Simulation summary

| Formula | System | Method | Remark | Result |
|---|---|---|---|---|
| m-ZrO2 (-101) slab in vacuum (P21/c, 8 cation layers) | H2O uptake: 4 per 35 Å² per face | r2SCAN+rVV10 | not checked against measurements | average Bader charge of surface H2O not bonded to any cation 0.00 e; avg. M–H2O bond length (surface H2O, bound to 1 cation) 2.35 Å; mean Bader charge qB of surface H2O ligands bound to 1 metal centre 0.01 e |
| free-standing (001) slab of polar orthorhombic (Pca21) HfO2 with 6 cation layers | polar axis along c, uptake of 3 H2O per face per 26 Å² cell, face polarity as cut | r2SCAN+rVV10 | not checked against measurements; the film left that phase as it relaxed, and what it became depends on the search | mean Bader charge of H2O bound to no cations (at the polarization's negative face) 0.02 e |
| m-Hf0.5Zr0.5O2 (010) slab in vacuum (P21/c, 6 cation layers) | Hf planes alternating with Zr planes, H2O coverage: 3 per 27 Å² cell on each face | r2SCAN+rVV10 | not checked against measurements; some molecules are loosely bound and turn easily; sensitive to the arrangement of H | mean Bader charge of H2O bound to no cations (at the face with the higher vacuum level) -0.01 e |